[DFT-r2SCAN] V2Fe4Ni3Pt3 [I4/mmm, #139] (remark: doubtful: it includes the strain energy of another functional's geometry): mixing enthalpy with respect to P4/mmm VFe2Pt3 and P4/mmm VFe2Ni3 = -18.95 meV atom⁻¹